First-principles data

Within PBEsol, Mg2SSe (space group #31) is found to have a lowest zone-center optical phonon frequency (negative if imaginary) of 60.10 cm^-1, a mean clamped-ion dielectric constant of 4.446 and a zero-frequency electronic refractive index (directional average) of 2.108. InBSb2 (space group #115) was studied in PET-MAD-S 1.6 (machine-learned potential), where its lowest zone-center optical phonon frequency (negative if imaginary) equals 71.99 cm^-1.